First-principles data

[PBEsol] gallium aluminum oxide (GaAlO3) (P2/m, no. 10): electron band mass = 0.40 m_e
[r2SCAN] lanthanum yttrium indium sulfide (La2YIn3S6) (C2/m, no. 12), (010) biaxial strain, ε = +0.75%: electron band mass = 0.89 m_e
[LDA] Li2InScSSe3 (P1), on the lattice of Li2InAlSSe3: electron band mass = 0.81 m_e
[r2SCAN] Rb2AgCuTe2 (P-6m2), on the lattice of K2AgCuTe2: electron band mass = 0.13 m_e
[PBEsol] polar orthorhombic zirconium(IV) oxide, biaxially strained by +3% in the (010) plane, cell otherwise fixed (remark: doubtful): electron band mass = 1.37 m_e
[PBEsol] aluminum indium chromium oxide (AlInCr2O8) (P-3m1, no. 164) (remark: doubtful): electron band mass = 1.60 m_e
[PBEsol] α-cristobalite germanium(IV) oxide (P41212, no. 92), (100) biaxial strain, ε = +1.6%: electron band mass = 0.46 m_e
[PBEsol+D3(BJ)] indium(II) selenide, 2D form, +1.6% uniaxial strain along the shortest lattice vector, other dimensions fixed: electron band mass = 0.17 m_e
[HSE06] nickel(II) selenite (Pnma, no. 62) (remark: not the ground state; doubtful): electron band mass = 1.31 m_e
[PBEsol] Cd4GeSiO8 (P2/m), +2.4% biaxial strain in the (010) plane: electron band mass = 0.15 m_e
[rVV10] face-centered cubic argon, (111) biaxial strain, ε = -0.8%: electron band mass = 0.53 m_e; vs expt.: unstrained Ar (solid, Fm-3m): electron mass 0.45 m_e (from Wannier series of CH3I impurity, impurity exciton spectra)
[HSE12s] ordered Cs0.5Na0.5Br (P4/nmm, no. 129): electron band mass = 0.37 m_e
[HSE06] strontium monoselenide (Pm-3m, no. 221), constrained to the BaSe lattice: electron band mass = 0.40 m_e
[r2SCAN+D3(BJ)] ordered Mg0.5Cd0.5Se (Amm2, no. 38): electron band mass = 0.19 m_e
[rVV10] C4H10NO5Re (Pca21, no. 29), at 1.5 GPa (remark: doubtful): electron band mass = 8.37 m_e
[HSEsol] silicon ditelluride (I4/mcm, no. 140): electron band mass = 0.40 m_e
[rVV10] C3HClTe3 (P21/c): electron band mass = 0.99 m_e
[mBJ] BaSiP2O8 (C2/m, no. 12) (remark: doubtful): electron band mass = 0.62 m_e
[r2SCAN] GaAl6Sb4As3 (R3m, no. 160): electron band mass = 0.12 m_e
[r2SCAN] Na2H4InO4Br (P4/nmm), on the lattice of Na2H4InO4Cl: electron band mass = 0.42 m_e
[LDA] C2H16B9N (P21, no. 4) (remark: doubtful): electron band mass = 2.02 m_e
[LDA] calcium zinc sulfide (CaZn2S3) (C2/m, no. 12) (remark: doubtful): electron band mass = 0.40 m_e
[r2SCAN] zinc scandium tin nitride (ZnSc2SnN4) (Pm, no. 6): electron band mass = 0.20 m_e
[r2SCAN+D3(BJ)] CuC6F5 (Cmcm): electron band mass = 1.46 m_e
[r2SCAN] hexagonal yttrium sesquioxide (P-3m1, no. 164), uniaxially strained by -3.6% along [1-100]: electron band mass = 0.81 m_e
[HSE06] TiGeO4 (I41/amd, no. 141): electron band mass = 2.65 m_e
[r2SCAN] TlZn2I5 (C2): electron band mass = 0.77 m_e
[r2SCAN+D3(BJ)] C12H10Cl2ZnN2O4 (P-1, no. 2), uniaxially strained by +3% along [100]: electron band mass = 2.93 m_e
[LDA] cesium aluminum hydride (Cs2AlH5) (P4/mmm, no. 123): electron band mass = 0.51 m_e
[LDA] ordered Sc0.25Al0.75N (R3m, no. 160), (11-20) biaxial strain, ε = -2.25%: electron band mass = 0.91 m_e
[PBEsol] Be2Zn3S3Te2 (R3m, no. 160), shear strain of +5.4% between the [0001] and [1-100] directions: electron band mass = 0.20 m_e
[r2SCAN] calcium metavanadate (C2/m, no. 12), -1.5% strain along [010], no Poisson relaxation (remark: doubtful): electron band mass = 6.09 m_e